DFT results

1. gas-phase reaction TiCp(OMe)3 + H2O → Ti(OH)(OMe)3 + CpH: transition-state theory on ωB97M(2)//PBE0-D3(BJ) (remark: not checked against measurements; the barrier from the reactants' complex may be much higher) log10 of the pseudo-first-order rate constant in s⁻¹ at 100 Pa of co-reactant and 200 °C -7.9, log10 of the pseudo-first-order rate constant in s⁻¹ at 100 Pa of co-reactant and 300 °C -6.1, log10 of the pseudo-first-order rate constant in s⁻¹ at 100 Pa of co-reactant and 400 °C -4.8
2. the gas-phase reaction WEt6 + NH3 → WEt5(NH2) + C2H6: transition-state theory on CCSD(T)//PBE0-D3(BJ) (remark: not checked against measurements; the barrier from the reactants' complex may be much higher) log10 of the pseudo-first-order rate constant in s⁻¹ at 100 Pa of co-reactant and 200 °C -6.2, log10 of the pseudo-first-order rate constant in s⁻¹ at 100 Pa of co-reactant and 300 °C -4.7, log10 of the pseudo-first-order rate constant in s⁻¹ at 100 Pa of co-reactant and 400 °C -3.6